Formula  System  Method  Remark  Core-level Ni 2p3/2 binding energy (from the Fermi level, calibrated to one measured line) [eV]  Core-level Ni 2p3/2 binding-energy shift (relative to the substrate's own line) [eV]
bare, unpassivated (110) NiAl  surface Ni atom (bonded to 6 Al and 3 Ni, and to N of the adsorbate; level with the adsorbate-free surface's top heavy atom) beside intact adsorbed benzotriazole, coverage 1.08 per nm²  RPBE ΔSCF on r²SCAN+rVV10 geometries  its lab check passed, but had no case like this  852.83  -0.04